Simulation summary

* SnN2S2 (C2/m): r2SCAN with spin–orbit coupling equilibrium electron-hole pair density of the undoped crystal at 900 K 2.4e+15 cm⁻³
* Ca3LaCr2Ti2O12 (P1, no. 1): r2SCAN+U shifted to the HSE06 gap direct absorption coefficient at 589 nm 2.0 per μm
* ZrAuZn intermetallic (P6_3/mmc, no. 194), 197Au Mössbauer spectrum: DFT (r2SCAN) QS(Au) 2.96 mm/s, principal EFG component V_zz at the Au site 27.9 ×10²¹ V/m², η of the EFG at Au 0.00
* NiIrTeO6 (P-31c, no. 163): r2SCAN+U principal EFG component V_zz at the Ir site 21.0 ×10²¹ V/m², η of the EFG at Ir 0.00
* ScCr2Ga4 (I4/mmm): DFT (r2SCAN) (remark: With all its spins parallel, the crystal lies 169 meV per spin above this order in r2SCAN, which is far less than in the model. So its spins don't follow the model, and none of these values can be relied on) Néel temperature 989 K, min. magnon speed 73 km/s
* vertical hafnium triselenide/BiITe heterostructure of monolayers: HSE06 with a spin-orbit shift calculated band gap of BiITe 0.974 eV, calculated band gap of HfSe3 1.053 eV
* Sr2CoRhIn4 intermetallic (Amm2, no. 38): DFT (r2SCAN) magnetic Curie temperature 167 K, magnetic transition temperature from mean-field theory (MFT) 222 K, Weiss temperature θ_W 222 K, spin-wave bandwidth 149 meV
* ZrPd6Au2 (P42/mnm): DFT (r2SCAN) η of the EFG at Zr 0.25, principal EFG component V_zz at the Au site -11.0 ×10²¹ V/m², η of the EFG at Au 0.01
* potassium chromium fluoride KCrF6 (R-3, no. 148): GW (G0W0 from r2SCAN) calculated electronic band gap 2.91 eV
* Sr2EuSbBr3 (P4/mmm, no. 123): r2SCAN with spin–orbit coupling magnetocrystalline anisotropy constant -0.41 MJ/m³, magneto-crystalline anisotropy energy E_MCA -0.66 meV per magnetic atom
* CuNi2IrO6 (R3): r2SCAN+U root mean square atomic displacement (O, ∥ c, 298 K) 0.076 Å, rms displacement of O perpendicular to c at 298 K 0.071 Å
* Lu3Ir intermetallic (Pnma, no. 62): DFT (r2SCAN) principal EFG component V_zz at the Ir site 17.3 ×10²¹ V/m², η of the EFG at Ir 0.50, abs(C_Q) for Ir 342 MHz, highest ν_NQR(Ir) 178 MHz
* PdAuAl (P-1), 197Au Mössbauer spectrum: DFT (r2SCAN) QS(Au) -1.36 mm/s, principal EFG component V_zz at the Au site -11.9 ×10²¹ V/m², η of the EFG at Au 0.72
* Ca2Co2Rh2IrB4 (Fmmm, no. 69), 193Ir Mössbauer spectrum: DFT (r2SCAN) QS(Ir) 3.54 mm/s, principal EFG component V_zz at the Ir site 23.0 ×10²¹ V/m², η of the EFG at Ir 0.04
* ZrIrPdCu intermetallic (Pmmm, no. 47): DFT (r2SCAN) abs(C_Q) for Ir 422 MHz, highest ν_NQR(Ir) 221 MHz
* potassium fluoride KF5 (P-1, no. 2): DFT (r2SCAN) avg. Bader charge (K) 0.93 e, avg. Bader charge (F) -0.19 e
* Hf2Pt9Cu (P4/mmm): DFT (r2SCAN) principal EFG component V_zz at the Hf site -1.32 ×10²¹ V/m², abs(C_Q) for Hf 108 MHz, highest ν_NQR(Hf) 23.1 MHz
* α″-Fe8N: r2SCAN with spin–orbit coupling orbital moment of N for a-axis magnetisation -0.005 Bohr magnetons
* lanthanum iron nickel arsenide LaFeNiAs2 (I-4m2, no. 119): r2SCAN with spin–orbit coupling μ_orb of Fe (spins ∥ [1 −1 0]) 0.068 Bohr magnetons
* YAG (Y3Al5O12) (Ia-3d, no. 230), Cr_{Al}, site 16a at 0 0 0, in the growth that favours it most: r2SCAN with HSE06 band edges E_f(q = 0, E_F = E_VBM) 0.03 eV
* Ga2AsSb(001) contacted by ditungsten boride: r2SCAN with HSE06 band edges (remark: this method failed its lab check) Schottky barrier to the conduction band 0.10 eV, Schottky barrier to the valence band 0.31 eV
* BaIrAuGa2 intermetallic (P4/mmm, no. 123), 197Au Mössbauer spectrum: DFT (r2SCAN) QS(Au) -6.52 mm/s, principal EFG component V_zz at the Au site -61.5 ×10²¹ V/m², η of the EFG at Au 0.00
* Y2Ni2Pt5Zn intermetallic (P4/mbm, no. 127): DFT (r2SCAN) η of the EFG at Ni 0.06
* Ba2RhZn intermetallic (P6_3/mmc, no. 194): r2SCAN+rVV10 electronic density of states at the Fermi level N(E_F) 0.61 per eV per atom, unenhanced Sommerfeld coefficient γ 5.76 mJ/(mol K²)
* nickel platinum boride Ni6PtB3 (P2_1/m, no. 11): DFT (r2SCAN) principal EFG component V_zz at the Pt site -9.04 ×10²¹ V/m², η of the EFG at Pt 0.49
* CsGa7 intermetallic (R-3m, no. 166), holes: HSE06 with spin–orbit coupling Seebeck coefficient S at T = 900 K and doping concentration 1e+21 cm⁻³ 3 μV/K
* scheelite-type ZrSiO4, Nb_{Zr}, in the growth that favours it most: r2SCAN with HSE06 band edges E_f(q = +1, E_F = E_VBM) -2.79 eV, E_f(q = 0, E_F = E_VBM) 0.68 eV, E_f(q = -1, E_F = E_VBM) 5.86 eV
* VZnSn4 (P4/mcc): DFT (r2SCAN) (remark: The state that began with all its spins parallel has lost its moments, and lies 40 meV per spin above this order in r2SCAN, which is far less than parallel spins do in the model. So its spins don't follow the model, and none of these values can be relied on) Néel temperature 790 K
* filled skutterudite ThOs4As12, at 300 K: DFT (r2SCAN) frequency below which phonons contribute 50% of κ_L in 100 nm grains 85 cm⁻¹, frequency below which phonons contribute 90% of κ_L in 100 nm grains 219 cm⁻¹
* lead titanium oxide PbTiO3 (C2/c, no. 15), Nb_{Ti}, site 4e at 0 0.7 0.25, in the growth that favours it most: r2SCAN with HSE06 band edges ΔH_f (E_F = E_VBM + E_g/2) -0.09 eV
* barium manganese rhodium oxide BaMnRhO6 (P312, no. 149): r2SCAN with spin–orbit coupling magnetocrystalline anisotropy constant 1.68 MJ/m³, magneto-crystalline anisotropy energy E_MCA 0.67 meV per magnetic atom
* vanadium cobalt silicide VCo6Si (P4/mmm, no. 123): DFT (r2SCAN) slope of ln(magnetic moment) vs. ln(volume) 3.05, bulk modulus B 131 GPa